HSE06 gives hydrogen interstitial near the heterointerface of an amorphous ZrO₂ film on amorphous Al₂O₃ (1.4 Å inside a-Al₂O₃ from interface 2, coordinated by 1 O (q = +1) or 1 Zr (q = -1)) (remark: one site in one model; the H stays a proton, with its electrons on the stack's own atoms; this method missed its lab check) an isotropic Zr-91 hyperfine coupling constant of the atom with the largest spin density, charge state 0 of 56.3 MHz.